Sn3Sb [C222] | r²SCAN+rVV10 | formation energy: 0.08 eV per atom
CsYbI3 [Pnma] | DFT (r2SCAN) | r2SCAN gap without the coupling: 1.38 eV
BaRh4Si4 [I4/m] | DFT (r2SCAN) | elastic constant (C11): 190 GPa | elastic constant (C12): 106 GPa | elastic constant (C13): 124 GPa | elastic constant (C33): 201 GPa | elastic constant (C44): 61.3 GPa | elastic constant (C66): 67.0 GPa
Ba3Rh2Sn3 [Cmcm] | DFT (r2SCAN) | reflectance (450 nm): 42 % | reflectance (550 nm): 43 % | reflectance (633 nm): 49 % | reflectance (650 nm): 49 %
Na(BF4)2 [C2/m] | hybrid DFT (HSE06) | calculated band gap: 2.81 eV
TlMnPdCl6 [P1] | hybrid DFT (HSE06) | calculated least direct gap: 1.67 eV
Mg2Ni2RhO6 [C2/m] | r²SCAN+U | electrons per atom (filled shells, Ni 3d): 8.2 | band centre from the Fermi level (filled shells, Ni 3d): -3.25 eV | electrons per atom (filled shells, Rh 4d): 7.1 | band centre from the Fermi level (filled shells, Rh 4d): -3.05 eV | electrons per atom (filled shells, O 2p): 5.2 | band centre from the Fermi level (filled shells, O 2p): -3.72 eV
LaAg2As2 [I4/mmm] | DFT (r2SCAN) | field gradient Vzz (As): 19.4 ×10²¹ V/m² | field gradient's asymmetry (As): 0.00 | quadrupole coupling size (As): 146 MHz | highest NQR line (As): 72.8 MHz